Simulation summary

The reaction MgBr* + Cl* → Mg vacancy + MgClBr(g) at a top Mg atom (originally bonded to 5 Cl) on MgCl2(10-14) slab (1.56 nm² cell) was studied in HSE06-D3(BJ)//r²SCAN+rVV10 (remark: not checked against measurements), where its E_des(etch product) equals 3.45 eV.

Within ωB97X-D3(BJ), gaseous AlMe(NH2)⁺ (singlet, cation of: amido(methyl)aluminium) is found to have a zero-point vibrational energy of 1.666 eV, a lowest harmonic frequency of 47 cm⁻¹ and a highest normal-mode frequency (harmonic) of 3654 cm⁻¹.